MgHgSi2As4 [I-4]; r²SCAN, at 300 K with vibrations; equilibrium volume at 300 K (r2SCAN + phonons): 23.85 Å^3/atom
CuBeGaSe₃ [Cm]; r²SCAN's bands fitted to HSE06's (with spin-orbit coupling); HSE06+SOC band gap of the bands used: 1.78 eV
Sc₃C [R3̄m]; r2SCAN meta-GGA; volume per atom: 20 Å^3/atom
β-MoSi2 [P6222]; r2SCAN meta-GGA; density: 6.33 g cm⁻³; E_compound − E_competing phases: 30 meV per atom; cohesive energy: 5.43 eV/atom; vs experiment: density 6.32 g/cm³ (β, CrSi2 type)